Simulation summary

1. N on Si's site with added H near the interface of SiO2 on Si(001) (model 3), 7.3 Å into the Si from interface 1: DFT-HSE06 (remark: one site in one model; the passivant doesn't stay bonded at the defect; not checked against measurements) energy of passivation with H2 molecules as the source or sink of atoms (E_F midway between the Si VBM and CBM, negative if exothermic) -0.67 eV
2. H-decorated V_N near the interface between Al2O3 and GaN(0001), at a depth of 0.9 Å in GaN, measured from interface 2 between its N face (000-1) and Al2O3: DFT-r2SCAN (remark: one site in one model; includes a wider rearrangement of the stack; the passivant doesn't stay bonded at the defect; an unsure charge correction; not checked against measurements) energy change upon passivation, with atoms supplied by or released as H2 molecules and the Fermi energy at the center of the GaN bandgap (negative when exothermic) 0.10 eV
3. an Al vacancy with added H near the interface of amorphous Al2O3 on amorphous InGaZnO4, 1.8 Å into the amorphous Al2O3 from interface 1: HISS (remark: one site in one model; the passivant doesn't stay bonded at the defect; its depth differs with its charge; not checked against measurements) energy change on passivation, atoms exchanged with H2 molecules, Fermi level at midgap of amorphous InGaZnO4 (negative if exothermic) -3.04 eV
4. arsenic dangling bond with two Ga neighbours and one Al neighbour plus an added H atom, near an Al2O3/GaAs(001) (As-terminated) interface, within GaAs at 1.0 Å from interface 2, formed by Al2O3 and the lower GaAs(001) surface terminated by arsenic: DFT-HSE06 (remark: one site in one model; a lower structure may be missing; not checked against measurements) energy change upon passivation, with atoms supplied by or released as H2 molecules and the Fermi energy at the center of the GaAs bandgap (negative when exothermic) 0.44 eV
5. V_O–H complex near the a-HfO2/a-Al2O3 interface, in the amorphous Al2O3, 0.9 Å away from interface 1: DFT-r2SCAN (remark: one site in one model; a lower structure may be missing; not checked against measurements) energy change on passivation, atoms exchanged with H2 molecules, Fermi level at midgap of amorphous HfO2 (negative if exothermic) -0.76 eV
6. N on Si's site with added H near the interface of nitrided SiO2 on 4H-SiC(11-20), 2.3 Å into the 4H-SiC from interface 1: DFT-r2SCAN (remark: one site in one model; includes a wider rearrangement of the stack; the passivant doesn't stay bonded at the defect; not checked against measurements) energy of the passivation reaction with atoms taken from or returned to H2 molecules, for a Fermi level in the middle of the 4H-SiC band gap (negative when exothermic) -0.78 eV